- rhombohedral Ga6Ru2CaLi3 (R3m): DFT-r2SCAN density of states within about 0.4 eV of the Fermi level 0.398 states/eV per atom, highest zone-centre vibration of the computed cell 403.2 cm⁻¹, energy of mixing from Ca2RuGa3 and Li2RuGa3 in the R-3m structure 4.803 meV/atom
- tetragonal InAuSc2 (P4/mmm), P = 2 GPa: BLYP (remark: doubtful) mean Fermi velocity 3.161 10⁵ m/s
- Ta2Nb3 (Fmmm): HSEsol computed band gap 0.00 eV
- tetragonal Sr3AsIBr2 (P4/mmm): HSEsol computed smallest direct gap 1.884 eV, hole mass (harmonic mean over directions) 0.367 m_e, shear modulus (Hill average) 19.78 GPa, Young's modulus (Hill average) 49.20 GPa, elastic constant C11 76.65 GPa, elastic constant C12 7.17 GPa
- cubic Ca2C (Fm-3m): DFT (LDA) lowest optical phonon at the zone centre (negative if imaginary) 215.8 cm⁻¹
- orthorhombic CuC4N3 (Ima2), cell parameters taken from AgC4N3: HSE06+D3 computed band gap 4.46 eV
- rhombohedral RhNaSe2 (R-3m): DFT-r2SCAN (remark: without LO-TO splitting) highest zone-center phonon 232 cm-1
- rhombohedral HfCdAs2 (R-3m): DFT-r2SCAN density 8.401 g/cm³, mean distance to the nearest neighbour 2.763 Å, lattice constant a 3.904 Å, lattice constant c 19.80 Å, mean distance from the Cd site to its 6 nearest neighbours 2.857 Å
- tetragonal PbO2 (I4/m), uniaxial strain ε = -1.5% along [110]: DFT-HSE06 computed smallest direct gap 1.643 eV, energy relative to the unstrained cell 0.616 meV/atom, uniaxial stress, positive in tension -0.696 GPa
- Co2NiRu5 (I4/mmm): DFT-r2SCAN density of states within about 0.4 eV of the Fermi level 1.208 states/eV per atom, spin polarisation near the Fermi level -1.94 %, highest zone-centre vibration of the computed cell 240.6 cm⁻¹, largest spin moment on one atom 1.617 μB, energy of mixing from CoNi3 and CoRu3 in the P4/mmm structure 19.77 meV/atom
- tetragonal SnAlAgS4 (I-4): DFT-r2SCAN hole mass (harmonic mean over directions) 1.790 m_e, highest zone-centre vibration of the computed cell 446.7 cm⁻¹
- rhombohedral Zn2CdBe2S5 (R3m), biaxially strained by +3% in the (11-20) plane, cell otherwise fixed: DFT-HSE06 (remark: without LO-TO splitting) highest zone-center phonon 601 cm-1